Calculations on polar orthorhombic (Pca21) Hf0.5Zr0.5O2 with Y on 6.25% of the cation sites and Ta on 6.25% of the cation sites ((001) film at 0% biaxial strain, one quasi-random Hf14Zr14Y2Ta2O64 cell) with LDA (remark: not checked against measurements) yield a lattice constant a of 5.202 Å, a lattice constant b of 5.007 Å and a lattice constant c of 5.024 Å.
Calculations on the reaction Co(CH3)2* → Co(CH3)2(g) at the added Co atom (originally bonded to 4 Cl) on CoCl2(10-14) with a single CoCl2 unit added (in-plane supercell area: 1.49 nm2) with r²SCAN+rVV10 (remark: not checked against measurements; another spin state is close in energy) yield a desorption energy of the etch product of 1.76 eV.